Simulation summary

ωB97M-V/SMD//B3LYP-D4 predicts that the second transition state in the aqueous cleavage of the Si-F bond of Si(OSiH3)3-F (a cluster model of fluorinated SiO2) by NH3 (3 further explicit waters, etchant at 1 mol/L, associative path; at this point: Si-F breaks) has a Si-F Wiberg bond order (bond to the leaving group) of 0.15, a charge of the central Si in Knizia's intrinsic atomic orbital scheme of 1.91 e and a q_IAO(leaving F) of -0.67 e.

LAK on r2SCAN geometries gives an O atom (bonded to 1 Ga and 2 Zn; 3.76 Å from the defect) at an O vacancy (charge 0; the missing O was bonded to 3 In and 1 Ga; nearest metals In at 1.8 Å, In at 2.0 Å, In at 2.2 Å, Ga at 2.4 Å and Ga at 3.3 Å) in a-InGaZnO₄ (remark: such values missed their lab check; a learned potential made the glass) a ¹⁷O QCC (C_Q) of 4.00 MHz.